The (100) face of SnInSr2 (P2_1/m) (12.5 Å slab) was studied in rev-vdW-DF2 (remark: doubtful: it includes the strain energy of another functional's geometry), where its surface energy σ equals 0.75 J/m².

Within GGA-PBEsol, the (110) face of RhLaBa2O6 (Fm-3m) (9.0 Å slab) is found to have a mean density of states in a window of roughly ±0.2 eV centred on EF of 0.341 states/eV per atom, a spin polarization ratio near the Fermi energy of -71.91 % and a maximum atom-resolved spin moment of 0.995 μB.

Within HSE06, an Y atom occupying a Ta lattice site (Y(Ta)) in hexagonal TaB2 (x_Y = 6.25%) is found to have a mean density of states in a window of roughly ±0.4 eV centred on EF of 0.265 states/eV per atom.

Ta3NbV (C2/m) was studied in r²SCAN, where its calculated band-gap energy equals 0.00 eV.

ordered CdTe0.25Se0.75 (P-43m) was studied in r²SCAN, where its volume per atom equals 30.4 A^3/atom.

Within HISS, ordered Rb0.8K0.2F (I4/m) is found to have a calculated lowest direct band-gap energy E_dir of 8.682 eV.

NiCo4 (Immm) was studied in rVV10, where its net spin moment equals 1.40 Bohr magnetons per atom.

Within r²SCAN+rVV10, the (11-20) face of AlInPSb (R3m) (8.4 Å slab) is found to have an EA of 3.98 eV.